[OFR2] ordered Hf0.5Ti0.5C (P4/nmm, #129), neutral point defect V_C (next to 1 Hf and 5 Ti), 32-atom cell, μ_i = μ_i(pure element) (remark: doubtful: it includes the strain energy of another functional's geometry): formation energy = 1.35 eV
[DFT (r2SCAN)] La3CoGa3Sn2 (P-62m, #189): computed band gap = 0.00 eV
[hybrid DFT (HSE06)] CdCu11As4S12Se4 (Cm): density of states within about 0.4 eV of the Fermi level = 0.152 states/eV per atom
[SOGGA] CdHg2Te3 (Pm, #6), point defect Zn_Cd (site 1 of 2), substituted fraction x = 1/4: substitution energy = 0.04 eV